Calculated properties

We ran r²SCAN+rVV10 on rescaled PBEsol geometries on the gallium impurity atom on the (111) facet of Cu (copper) [Fm-3m] (unreconstructed stepped (557) surface with 12.4 Å wide terraces and close-packed A-type steps ({100}-type microfacets), one Ga every 7.6 Å along the step direction) (remark: this method missed its lab check; sensitive to the k-mesh; the binding is too near zero to tell its sign) and found that its step binding energy (most stable step site vs. most stable terrace site, positive if the step is favored) is 0.04 eV, its change in step energy per unit length on moving Ga from the terrace to the step is -5 meV/Å, its log10 of the step-to-terrace site occupancy ratio (most stable site of each, dilute Boltzmann estimate at 25 °C) is 0.6, its log10 of the step-to-terrace site occupancy ratio (most stable site of each, dilute Boltzmann estimate at 200 °C) is 0.4 and its log10 of the step-to-terrace site occupancy ratio (most stable site of each, dilute Boltzmann estimate at 400 °C) is 0.3.
When the palladium impurity atom on the (110) facet of Mo (molybdenum) [Im-3m] ((5 4 -1) vicinal without reconstruction, 11.5 Å wide terraces separated by steps running along [1-11], Pd–Pd spacing 8.1 Å parallel to the steps) is calculated with r²SCAN+rVV10 on rescaled PBEsol geometries (remark: this method missed its lab check), the step binding energy (most stable step site vs. most stable terrace site, positive if the step is favored) is 0.34 eV, the change in step energy per unit length on moving Pd from the terrace to the step is -42 meV/Å, the log10 of the step-to-terrace site occupancy ratio (most stable site of each, dilute Boltzmann estimate at 25 °C) is 5.8, the log10 of the step-to-terrace site occupancy ratio (most stable site of each, dilute Boltzmann estimate at 200 °C) is 3.7 and the log10 of the step-to-terrace site occupancy ratio (most stable site of each, dilute Boltzmann estimate at 400 °C) is 2.6.